Simulation summary

α-cristobalite SiO₂(101) slab with single (Q3) silanols at a coverage of 4.9 nm⁻², C atom (in a molecule with no bond to the surface; bonded to 2 H and 2 C; one of 2 alike) of intact adsorbed trimethyl(pyrrolidino)silane, coverage = 0.61/nm2; r2SCAN+rVV10; C–H bond length 1.09 Å; minimum bond distance r_min(C–C) 1.52 Å; upper end of the C–C bond-length range 1.53 Å; z − z(top heavy atom of the adsorbate-free surface) 2.7 Å
amorphous HfO2 with 6.7 OH per nm², C atom (bonded to 3 H and C; one of 3 alike) of intact adsorbed tBuCOOH, coverage 0.84 per nm²; r2SCAN+rVV10 (remark: one small patch, and a learned potential made the glass; at best metastable, as a reacted form is lower); C–H bond length 1.09 Å; internuclear distance of the carbon-carbon bond 1.54 Å; z − z(top heavy atom of the adsorbate-free surface) -0.3 Å
clean Si(100)-p(2×2) with buckled dimers, C atom (bonded to H, N and 2 C; one of 2 alike) of intact adsorbed SiH3(NiPr2), coverage = 0.85/nm2; r2SCAN+rVV10 (remark: at best metastable, as a reacted form is lower); C–H bond length 1.10 Å; C–N bond length 1.48 Å; minimum bond distance r_min(C–C) 1.52 Å; upper end of the C–C bond-length range 1.53 Å; z − z(top heavy atom of the adsorbate-free surface) 3.2 Å
pristine molybdenum (110) substrate, C atom (in C4H4S; bonded to H, C and S, and to Mo of the surface) of reacted thiophene (rearranged), coverage = 0.89/nm2; r2SCAN+rVV10 (remark: other products may be lower); C–H bond length 1.09 Å; internuclear distance of the carbon-carbon bond 1.43 Å; C–S bond length 1.79 Å; length of the C-Mo bond to the substrate 2.20 Å; z − z(top heavy atom of the adsorbate-free surface) 2.3 Å
pristine tungsten (110) substrate, C atom (in C10H9ClHf; bonded to H, 2 C and Hf, and to W of the surface; one of 2 alike) of reacted HfCp2Cl2 (split into C10H9ClHf (on W), H (on W) and Cl (on W)), coverage = 0.88/nm2; r2SCAN+rVV10 (remark: other products may be lower); C–H bond length 1.12 Å; minimum bond distance r_min(C–C) 1.42 Å; upper end of the C–C bond-length range 1.43 Å; C–Hf bond length 2.47 Å; length of the C-W bond to the substrate 2.65 Å; z − z(top heavy atom of the adsorbate-free surface) 2.8 Å
bare Ru(0001), C atom (in C3H7Cl2Si; bonded to 2 H, C and Si) of reacted Si(nPr)Cl3 (split into C3H7Cl2Si (on Ru) and Cl (on Ru)), coverage 0.99 per nm²; r2SCAN+rVV10 (remark: other products may be lower); C–H bond length 1.10 Å; internuclear distance of the carbon-carbon bond 1.53 Å; C–Si bond length 1.87 Å; z − z(top heavy atom of the adsorbate-free surface) 3.7 Å
clean β-Si₃N₄(0001) surface, C atom (bonded to 3 H and Si; one of 3 alike) of intact adsorbed SiMe3(NMe2), coverage = 0.67/nm2; r2SCAN+rVV10 (remark: the surface is metastable, as it has a lower form; at best metastable, as a reacted form is lower); C–H bond length 1.09 Å; C–Si bond length 1.87 Å; z − z(top heavy atom of the adsorbate-free surface) 2.8 Å
a-Al₂O₃ (7.2 OH/nm²), C atom (bonded to 2 H, C and S) of intact adsorbed EtSH, coverage = 0.90/nm2; r2SCAN+rVV10 (remark: one small patch, and a learned potential made the glass; the surface is metastable, as it has a lower form); C–H bond length 1.09 Å; internuclear distance of the carbon-carbon bond 1.51 Å; C–S bond length 1.83 Å; z − z(top heavy atom of the adsorbate-free surface) 0.8 Å
bare anatase TiO2(101), C atom (bonded to H and 2 O) of intact adsorbed HCOOH, coverage 0.86 per nm²; r2SCAN+rVV10; C–H bond length 1.10 Å; d_min(C–O) 1.23 Å; longest C-O bond distance 1.29 Å; z − z(top heavy atom of the adsorbate-free surface) 2.1 Å
gaseous bis(tert-butylimido)bis(dimethylamido)tungsten (W(NtBu)2(NMe2)2), C atom (bonded to 3 H and C; one of 6 alike), isolated molecule; r2SCAN+rVV10; C–H bond length 1.09 Å; internuclear distance of the carbon-carbon bond 1.53 Å